Calculated properties

* Y3Cu8Ga (Cm), point defect Zn_Cu (site 2 of 4), 1 in 24: DFT-PBEsol substitution energy -0.2 eV
* La2YLuO4Te2 (Amm2): DFT (LDA) formation enthalpy -3.2 eV atom⁻¹
* AgGaTe2 (I-42d), Hg substituting for Ga, 1 in 8: rVV10 calculated gap between the highest occupied and lowest unoccupied levels 0.000 eV
* MoIr5 (C2/m): HSE12+SOC density of electronic states g(E) within roughly 0.2 eV on either side of the Fermi level 0.482 states/eV per atom
* TbCo2B2 (I4/mmm), (100)-oriented surface, 3.5 Å film: PET-OMat-S (machine-learned potential) (remark: not the ground state) surface energy per unit area 2.3 J/m²
* SrCa2Ga2 (P4/mbm): HISS density of electronic states g(E) within roughly 0.4 eV on either side of the Fermi level 0.538 states/eV per atom
* BaTi5O11 (P21/c), neutral Ba vacancy, 68-atom cell: DFT-r2SCAN calculated maximum gap around the Fermi energy 2.102 eV, calculated gap between the highest occupied and lowest unoccupied levels 0.763 eV
* MnFe2PdNi2 (P4/mmm), (110)-oriented surface, 3.7 Å film: BEEF-vdW density of electronic states g(E) within roughly 0.2 eV on either side of the Fermi level 1.040 states/eV per atom, maximum local spin moment 3.873 μ_B
* La2Ir4RhGe3 (C222), point defect Ag_Ir (site 1 of 3), 1 in 12: DFT-PBEsol (remark: doubtful: it relaxed to a cell whose proportions differ from the given one's by over 8%) density of electronic states g(E) within roughly 0.4 eV on either side of the Fermi level 0.635 states/eV per atom
* Hf3CoNi2Al3 (P-62m): DFT-PBEsol formation enthalpy -0.6 eV atom⁻¹
* LuCuSi (P63/mmc), point defect Y_Lu, 1 in 8: SOGGA (remark: doubtful: it includes the strain energy of another functional's geometry) substitution energy -0.1 eV
* TaRuCo (P63/mmc), (10-10)-oriented surface, 7.3 Å film: DFT-PBEsol mean nearest-neighbor separation 2.404 Å, film thickness t from the outermost nuclear positions 5.913 Å, closest atom–atom distance 2.259 Å